Compound	Symmetry	System	Functional	Remark	Result
Sc2HfRu3	P4/mmm	neutral H_i, 24-atom supercell, referenced to the pure elements	MS0	doubtful: it includes the strain energy of another functional's geometry	defect formation enthalpy ΔHf -0.8 eV
NbIrCo4	F-43m	neutral N interstitial, 24-atom cell	vdW-DF-cx	-	DOS near EF (about ±0.4 eV) 1.374 states/eV per atom; spin polarization near the Fermi level -40.77 %; net spin magnetic moment per cell 19.08 μ_B; largest on-site spin moment 1.337 μ_B
CrPt7	Fm-3m	Fe_Pt (next to 12 Pt), with 3.57% iron	HSE12	-	DOS near EF (about ±0.4 eV) 0.491 states/eV per atom; largest on-site spin moment 4.046 μ_B
Mg3Y3Pd2Au	P-62m	(10-10) surface, 12.9 Å film	r²SCAN	-	surface energy γ 1.2 J m⁻²